Calculated properties

An In atom (with a share of the trapped electrons; neighbours O at 2.18, 2.25, 2.25 and 2.26 Å; nearest metal In at 3.08 Å; 1.91 Å from the defect) at an O vacancy with one H 3.8 Å away (charge -1; as H on metal; the missing O was bonded to 3 In; the metals nearest to the vacant site are In at 1.8 Å, In at 1.9 Å, In at 2.2 Å, In at 3.5 Å and In at 3.5 Å) in non-crystalline In2O3 was studied in r²SCAN ΔSCF (remark: not checked against measurements; a learned potential made the glass; it may ionize in a larger cell; metals trap two of the electrons, and in HSE06 such forms are almost never as stable as charge +1; without the cell's charged background, about 0.2 eV higher per unit of positive charge), where its ΔEB(In 3d) with respect to the pristine-film In average equals -0.50 eV.
Within LAK ΔSCF on r²SCAN geometries, an In atom (with a share of the trapped electrons; neighbours O at 2.18, 2.22, 2.24 and 2.34 Å; nearest metal In at 2.88 Å; 2.0 Å from the defect) at an O vacancy holding one H (charge -1; as H on metal; the missing O was bonded to 3 In and 1 Zn; nearest metals Zn at 1.7 Å, In at 1.9 Å, In at 2.0 Å, In at 2.4 Å and Ga at 3.7 Å) in amorphous multicomponent oxide with In, Ga and Zn cations in a mole ratio of 2:1:1 (remark: not checked against measurements; a learned potential made the glass; it may ionize in a larger cell; metals trap two of the electrons, and in HSE06 such forms are almost never as stable as charge +1; without the cell's charged background, about 0.2 eV higher per unit of positive charge) is found to have a ΔEB(In 3d) with respect to the pristine-film In average of -0.73 eV.